First-principles data

We ran SevenNet-l3i5 (machine-learned potential) on Ca2ZrO4 [Pbam] and found that its formation energy per atom is -3.17 eV per atom.
We ran PET-MAD-S 1.6 (machine-learned potential) on Nb3MoCN2 [Imm2] and found that its atomic volume is 11.9 Å3/atom.